Ba2La2Co4O11 (space group Pmmm) by r²SCAN+U => shear modulus 73 GPa, Young's modulus of elasticity 187 GPa
mullite-type Mn₂SmO₅ by r²SCAN+U => shear modulus 87 GPa, Young's modulus of elasticity 223 GPa
rhombohedral GaGdF₆ (space group R3̄, No. 148) by r2SCAN => shear modulus 21 GPa, Young's modulus of elasticity 38 GPa
orthorhombic RhGe by r2SCAN => shear modulus 66 GPa, Young's modulus of elasticity 175 GPa
orthorhombic AlZn₂O₂N (space group Pca2₁, No. 29) by r²SCAN+rVV10 => shear modulus 65 GPa, Young's modulus of elasticity 174 GPa
GdMnB4 (space group Pbam) by r2SCAN => shear modulus 189 GPa, Young's modulus of elasticity 426 GPa
W7Mo24Fe (space group Fm-3m) by r2SCAN => shear modulus 129 GPa, Young's modulus of elasticity 336 GPa
CrPd16Si15 (space group Cm) by r2SCAN => shear modulus 58 GPa, Young's modulus of elasticity 155 GPa
Gd3Te4 (space group C2/m) by r2SCAN => shear modulus 25 GPa, Young's modulus of elasticity 60 GPa
orthorhombic V₂Mg₃O₈ (space group Cmce, No. 64) by r²SCAN+U => shear modulus 71 GPa, Young's modulus of elasticity 178 GPa
orthorhombic ZnCoHf (space group Imma, No. 74) by r2SCAN => shear modulus 73 GPa, Young's modulus of elasticity 185 GPa
Ruddlesden–Popper V₃Sr₄O₁₀ by r2SCAN => shear modulus 97 GPa, Young's modulus of elasticity 244 GPa
double perovskite WMgBa₂O₆ (space group Fm3̄m, No. 225) by r²SCAN+rVV10 => shear modulus 86 GPa, Young's modulus of elasticity 215 GPa
monoclinic LiKSi₂O₅ (space group P2₁, No. 4) by r2SCAN => shear modulus 36 GPa, Young's modulus of elasticity 85 GPa
tetragonal Pd₄Fe (space group I4/m, No. 87) by r²SCAN+rVV10 => shear modulus 59 GPa, Young's modulus of elasticity 160 GPa
rhombohedral IrTa₈ (space group R3̄, No. 148) by r2SCAN => shear modulus 72 GPa, Young's modulus of elasticity 194 GPa